Simulation summary

Ta<sub>3</sub>Si<sub>5</sub>P in No. 5; r²SCAN; incompressibility 194 GPa
LaPtAl3 in I4mm; r²SCAN; incompressibility 98 GPa
Hf5Ni8Ir2Pt5 in P4/mmm; r²SCAN; incompressibility 225 GPa
CoMg<sub>2</sub>Y<sub>3</sub>Si<sub>3</sub> in No. 38; r²SCAN; incompressibility 72 GPa
PdMgF<sub>6</sub> in No. 2; r2SCAN+rVV10; incompressibility 36 GPa
VHoB<sub>4</sub> in No. 191; GGA-PBE; incompressibility 217 GPa
In<sub>2</sub>Pd<sub>3</sub>Tb in No. 164; GGA-PBE; incompressibility 105 GPa
Mg2NbB6 in P6/mmm, no spin; r²SCAN; incompressibility 185 GPa
Al<sub>2</sub>NiMg in No. 63; r²SCAN; incompressibility 94 GPa
V4O7(OH) in Pm; r²SCAN; incompressibility 206 GPa
Rb2In3 in I4/mmm; r2SCAN+rVV10; incompressibility 21 GPa
CoTl<sub>2</sub>NaCl<sub>6</sub> in No. 225, NM calculation; r2SCAN+rVV10; incompressibility 34 GPa
HfZn<sub>4</sub>PbO<sub>8</sub> in No. 12; r²SCAN; incompressibility 155 GPa
AlHg<sub>3</sub>AsTe<sub>3</sub> in No. 160; r2SCAN+rVV10; incompressibility 45 GPa
OsPS in No. 14; r²SCAN; incompressibility 192 GPa
zinc titanium nitride in No. 26; r²SCAN; incompressibility 172 GPa
TiTc2Al in Fm-3m; r²SCAN; incompressibility 209 GPa
Li3Nb2B6 in P-6m2; r²SCAN; incompressibility 71 GPa
WC in R-3m; r²SCAN; incompressibility 403 GPa; vs experiment: WC (α-WC, P-6m2): bulk modulus = 443 GPa
K<sub>2</sub>CsAs in No. 225; r2SCAN+rVV10; incompressibility 18 GPa
SrNiF6 in R-3m; r2SCAN+U; incompressibility 67 GPa
C15 Be<sub>2</sub>Nb; r²SCAN; incompressibility 159 GPa
YRbS<sub>4</sub> in No. 125; r2SCAN+rVV10; incompressibility 48 GPa
Cr<sub>2</sub>VB<sub>2</sub>C in No. 65, NM calculation; r²SCAN; incompressibility 315 GPa